Simulation summary

1. ordered CdS0.25Se0.75 (space group Pmmm, No. 47), fixed Sn4SSe3 cell: SevenNet-0 (machine-learned potential) (remark: without LO-TO splitting) highest phonon wavenumber at q = 0 (without LO–TO splitting) 169 cm^-1
2. LuAuSSe (space group R-3m, No. 166), fixed LuAgSSe cell: GGA-PBEsol (remark: without LO-TO splitting) highest phonon wavenumber at q = 0 (without LO–TO splitting) 292 cm^-1